First-principles data

Crystal; Symmetry; Case; Functional; Remark; E_sol relative to the pure solute element [eV]
C49 HfSi2; Cmcm, no. 63; Sb in dilute solid solution; r2SCAN; "it replaces Si; with a chemical potential of 0.0 eV for the replaced atom"; 1.19
L10 MnPd; P4/mmm, no. 123; Ge in dilute solid solution; r2SCAN; "it replaces Mn; with a chemical potential of -0.74 eV for the replaced atom"; 0.17
SrNi2P2; I4/mmm; dilute Al solute; r2SCAN; "it replaces Ni; with a chemical potential of -0.71 eV for the replaced atom"; -0.46
YCuAl; P-62m; dilute Zn solute; r2SCAN; "it replaces Cu; with a chemical potential of -0.52 eV for the replaced atom"; -0.71